Computed values

crystal	symmetry	system	theory	result
hexagonal ordered AlAs<sub>0.25</sub>P<sub>0.75</sub>	No. 186	Si substituting for P (Si<sub>P</sub>)	the study of a defect (r²SCAN, along one configuration coordinate)	room-temperature width of the acceptor's emission band 0.27 eV; defect's Huang-Rhys factor 4.9
cubic ordered Mg<sub>0.25</sub>Zn<sub>0.75</sub>S	No. 215	P substituting for S (P<sub>S</sub>)	the study of a defect (r²SCAN+rVV10, along one configuration coordinate)	room-temperature width of the acceptor's emission band 0.36 eV; defect's Huang-Rhys factor 10.0
rhombohedral AlAg<sub>3</sub>Sb<sub>2</sub>S<sub>6</sub>	No. 148	Pd substituting for Ag (Pd<sub>Ag</sub>)	the study of a defect (r²SCAN+rVV10, along one configuration coordinate)	room-temperature width of the acceptor's emission band 0.21 eV
monoclinic calcium silver tin oxide (CaAg<sub>2</sub>SnO<sub>4</sub>)	No. 15	Pd substituting for Ag (Pd<sub>Ag</sub>)	the study of a defect (r²SCAN+rVV10, along one configuration coordinate)	room-temperature width of the acceptor's emission band 0.24 eV
triclinic As<sub>4</sub>S<sub>29</sub>	No. 1	P substituting for S (P<sub>S</sub>)	the study of a defect (r²SCAN+rVV10, along one configuration coordinate)	room-temperature width of the acceptor's emission band 0.29 eV; defect's Huang-Rhys factor 6.8
triclinic indium aluminum sulfide (In<sub>5</sub>Al<sub>7</sub>S<sub>18</sub>)	No. 1	Be substituting for Al (Be<sub>Al</sub>)	the study of a defect (r²SCAN, along one configuration coordinate)	room-temperature width of the acceptor's emission band 0.52 eV; defect's Huang-Rhys factor 19.2
AlBe2AgS4	I-4	P_{S} defect	the study of a defect (r²SCAN, along one configuration coordinate)	room-temperature width of the acceptor's emission band 0.34 eV; defect's Huang-Rhys factor 5.5
CuZn14Ga3Al6TaV7N32	P1	Li on Zn's site	the study of a defect (r²SCAN, along one configuration coordinate)	room-temperature width of the acceptor's emission band 0.22 eV